compound, space group, method, DOS within ~0.4 eV of E_F [states/eV per atom]
Cd1 Cu1 Ti4, "Pmmn, orthorhombic", HISS, 0.438